Computed values

YAu$_4$In$_5$Sn$_2$(1 1 1) surface (space group P$\bar{4}$2m, No. 111), slab: large | RPBE (remark: relaxed again to a volume 10% larger than its try's) | ΔE_H (RPBE) 0.11 eV | RPBE adsorption energy of CO -0.60 eV | E$_{ads}$(H) − E$_{ads}$(CO) (RPBE) 0.71 eV
Ni3ZnC (space group Pm-3m), (100) surface | RPBE | ΔE_H (RPBE) -0.39 eV
Ti6Ta3Au4C6 (space group R-3m), (0001) surface | RPBE | ΔE_H (RPBE) 0.44 eV
Ta$_2$Nb$_2$Ge$_2$C$_3$(0001) surface (space group P$\bar{3}$m1, No. 164) | RPBE | ΔE_H (RPBE) -0.05 eV
Pd$_6$InBi$_{11}$(1 0 0) surface (space group Cm, No. 8) | RPBE | ΔE_H (RPBE) 0.52 eV | RPBE adsorption energy of CO -0.26 eV | E$_{ads}$(H) − E$_{ads}$(CO) (RPBE) 0.78 eV
Pt$_3$Al(1 1 1) surface (space group Pm$\bar{3}$m, No. 221), slab: large | RPBE | ΔE_H (RPBE) -0.50 eV | RPBE adsorption energy of CO -1.63 eV | E$_{ads}$(H) − E$_{ads}$(CO) (RPBE) 1.13 eV
Ta$_6$Ru$_7$(0 0 1) surface (space group P$\bar{1}$, No. 2), slab: large | RPBE | ΔE_H (RPBE) -0.29 eV
Mn$_3$Pd$_6$Pb(0 0 1) surface (space group P4/mmm, No. 123) | RPBE | ΔE_H (RPBE) -0.06 eV